{"compound": "amorphous In-Ga-Zn oxide (In:Ga:Zn = 2:2:1)", "system": "O atom (of a hydroxyl; neighbours Zn at 2.04 Å (which has 5 O), In at 2.23 Å (6 O), In at 2.38 Å (7 O); H at 0.970 Å; 0.97 Å from the defect) at interstitial H (charge +1; as a hydroxyl; nearest metals In at 2.5 Å, In at 2.7 Å, In at 2.7 Å, In at 2.7 Å and Zn at 2.7 Å), 1 eV broadening, energy scale calibrated to ZnO's measured peak", "method": "r²SCAN with a full core hole", "remark": "not checked against measurements; a learned potential made the glass; includes a lasting rearrangement of the glass", "peak cross-section of the O K-edge absorption (1st of 2 peaks) [Mb]": 1.25, "peak cross-section of the O K-edge absorption (2nd of 2 peaks) [Mb]": 0.61}